| crystal | symmetry | case | theory | result |
|---|---|---|---|---|
| FeIr3 | P4/mmm | Bi substituting for Ir (site 2 of 2), 1 in 24 | DFT-PBEsol | D(E) averaged from about 0.4 eV below to about 0.4 eV above EF 1.087 states/eV per atom; spin polarisation near the Fermi level 2.15 %; maximum local spin moment 2.473 μ_B |
| InB4P5 | Imm2 | - | GFN1-xTB (tight binding) | D(E) averaged from about 0.4 eV below to about 0.4 eV above EF 0.018 states/eV per atom |